First-principles data

Formula & Symmetry & Case & Functional & Result \\
\hline
Si2N2O & Cmc21 & C substituting for N, 1 in 12 & PBEsol & ΔE$_{sub}$ 4.0 eV \\
high-temperature clinoenstatite (MgSiO$_{3}$) & - & (001) face, 9.8-Å-thick slab & HSE06@PBE & ionization potential (IP) 7.5 eV \\